First-principles data

Task: estimate the r²SCAN+rVV10 result for H2O on amorphous HfO2 (6.7 F per nm²) (coverage 0.84 per nm², intact) (remark: one small patch, and a learned potential made the glass; the surface is metastable, as it has a lower form; a bond of the surface opens).
Answer: surface distortion energy 0.32 eV, adsorbate contribution to the deformation energy 0.03 eV, interaction energy between the distorted adsorbate and distorted surface -1.71 eV, nonlocal dispersion contribution to the adsorption energy -0.10 eV, ΔE_ZPE on adsorption 0.12 eV and highest normal-mode wavenumber of the adsorbate in the harmonic approximation 3797 cm-1